MEAM (force field) predicts that PtCu3(110) surface in Pmmm (d_slab = 6.5 Å) has a surface energy of 1.4 J/m².
LDA gives WN(10-10) surface in P6_3mc (d_slab = 7.6 Å) a surface energy of 1.9 J/m².
PBE predicts that CaMoS2Cl(100) surface in I-4m2 (d_slab = 5.7 Å) (remark: doubtful: it includes the strain energy of another functional's geometry) has a surface energy of 0.5 J/m².
LDA gives Ga3AsSb2(100) surface in I-4m2 (d_slab = 8.4 Å) a surface energy of 0.7 J/m².
WC predicts that CdInAlO4(11-20) surface in R3m (d_slab = 5.0 Å) (remark: doubtful: it includes the strain energy of another functional's geometry) has a surface energy of 1.2 J/m².
PBEsol predicts that L10 NiFe(110) surface (d_slab = 14.0 Å) has a surface energy of 2.8 J/m².
AM05 gives the (010) surface of TiSi in Cmmm (6.3 Å film) (remark: doubtful: it includes the strain energy of another functional's geometry) a surface energy of 1.4 J/m².
PBEsol predicts that fcc Ni(111) surface (d_slab = 6.0 Å) has a surface energy of 2.3 J/m². Experimentally, Ni (Fm-3m) has a mean surface energy of 1.86 J/m² (in ultra high vacuum or helium).
r2SCAN gives L11 PtPd(11-20) surface (d_slab = 9.8 Å) (remark: doubtful: it includes the strain energy of another functional's geometry) a surface energy of 2.0 J/m².
PBE predicts that face-centered cubic Ag(001) surface (d_slab = 8.3 Å) has a surface energy of 0.8 J/m². Measurements on Ag (Fm-3m) find a mean surface energy of 1.14 J/m² (crystal-vapour).
PBEsol gives Hf4CN3(11-20) surface in R-3m (d_slab = 8.0 Å) a surface energy of 3.3 J/m².
PET-OMat-S (machine-learned potential) predicts that CoNiGeSi(110) surface in Pmm2 (d_slab = 6.7 Å) (remark: doubtful) has a surface energy of 1.0 J/m².
PBE predicts that Ga3P2Sb(11-20) surface in P3m1 (d_slab = 6.0 Å) (remark: doubtful: it includes the strain energy of another functional's geometry) has a surface energy of 0.5 J/m².
PBE gives the (111) surface of Au in Fm-3m (9.4 Å film) a surface energy of 0.7 J/m². As measured, Au (fcc, Fm-3m) has a mean surface energy of 1.4 J/m².
PBEsol gives β-BaZn2P2(101) surface (d_slab = 11.4 Å) a surface energy of 0.7 J/m².
SevenNet-0 (machine-learned potential) gives Ba2LaNbO6(010) surface in C2/m (d_slab = 12.3 Å) a surface energy of 0.9 J/m².